Simulation summary

Q: What does r2SCAN give for Pd5SbAs (space group P4/mmm)?
A: The states at Fermi level with spin-orbit coupling is 0.64 per eV per atom.

Q: What does r2SCAN give for Ti3CoPt (space group P21/m)?
A: The states at Fermi level with spin-orbit coupling is 0.67 per eV per atom and the cohesive energy with spin-orbit coupling is 5.27 eV/atom.

Q: What does r2SCAN+rVV10 give for TlInS (space group P2_1/m, #11)?
A: The states at Fermi level with spin-orbit coupling is 0.015 per eV per atom.

Q: What does r2SCAN give for Ca2IrPd3Ga4 (space group P-4m2)?
A: The states at Fermi level with spin-orbit coupling is 0.40 per eV per atom.

Q: What does r2SCAN give for Sc3Pt4 (space group R-3, #148)?
A: The states at Fermi level with spin-orbit coupling is 0.42 per eV per atom and the cohesive energy with spin-orbit coupling is 5.89 eV/atom.

Q: What does r2SCAN give for Sc6Ni2Pt (space group Immm)?
A: The states at Fermi level with spin-orbit coupling is 0.93 per eV per atom and the cohesive energy with spin-orbit coupling is 4.81 eV/atom.

Task: estimate the r2SCAN result for Ca2Au3Ga4 (space group Cmce, #64).
Answer: states at Fermi level with spin-orbit coupling 0.40 per eV per atom

Task: estimate the r2SCAN result for Cu4Au5Ga (space group P4/mmm, #123).
Answer: states at Fermi level with spin-orbit coupling 0.29 per eV per atom

Task: estimate the r2SCAN result for YNb2Ir2 (space group I4/mmm).
Answer: states at Fermi level with spin-orbit coupling 0.65 per eV per atom and cohesive energy with spin-orbit coupling 6.56 eV/atom

Q: What does r2SCAN+rVV10 give for TlBa5I4 (space group I4/m, #87)?
A: The states at Fermi level with spin-orbit coupling is 0.35 per eV per atom.

Q: What does r2SCAN give for RbHg2 (space group Imma, #74)?
A: The states at Fermi level with spin-orbit coupling is 0.56 per eV per atom.

Task: estimate the r2SCAN result for Hf3Rh4Zn (space group P4/mmm, #123).
Answer: states at Fermi level with spin-orbit coupling 0.60 per eV per atom and cohesive energy with spin-orbit coupling 5.94 eV/atom